1. α-cristobalite SiO<sub>2</sub>(101) with single silanols (one OH per surface Si) at 4.9 per nm², reaction O-SiMe3* + O3 → O-SiMe2(CH2-OOOH)* (oxidant's insertion; following O-H* + SiMe3(NMe2) → O-SiMe3* + HNMe2; the grafted Si is bonded to one O of the surface), 1.63 nm² surface cell: transition-state theory on HSE06-D3(BJ)//r²SCAN+rVV10 (remark: not checked against measurements; a spin crossing wasn't calculated; one determinant describes ozone poorly) decadic logarithm of the rate per available site in 1/s, from the gas phase over the barrier, at 1 Torr and 100 °C -3.6, decadic logarithm of the rate per available site in 1/s, from the gas phase over the barrier, at 1 Torr and 200 °C -2.3, decadic logarithm of the rate per available site in 1/s, from the gas phase over the barrier, at 1 Torr and 300 °C -1.4, decadic logarithm of the rate per available site in 1/s, from the gas phase over the barrier, at 1 Torr and 400 °C -0.8, log k (base 10, s⁻¹) referenced to the adsorbed state, T = 100 °C 3.7, log k (base 10, s⁻¹) referenced to the adsorbed state, T = 200 °C 5.5
2. slab of Si(111) whose top-layer atoms are each capped with one H, etch step (*Si)GeH2Cl + HF(g) → *SiH + GeH2ClF(g) (HF breaking the last Ge-Si back bond), 1.15 nm² surface cell: transition-state theory on HSE06-D3(BJ)//r²SCAN+rVV10 with a ωB97M-V cluster correction (remark: r2SCAN+rVV10 missed its lab check on barriers) log base 10 of the number of barrier crossings per second per open site from the gas at 25 °C and 1 Torr -29.4, log base 10 of the number of barrier crossings per second per open site from the gas at 250 °C and 1 Torr -15.5, log base 10 of the number of barrier crossings per second per open site from the gas at 600 °C and 1 Torr -8.1, decadic logarithm of the barrier-crossing rate constant in s⁻¹ from the adsorbed state at 25 °C -24.2, decadic logarithm of the barrier-crossing rate constant in s⁻¹ from the adsorbed state at 250 °C -8.7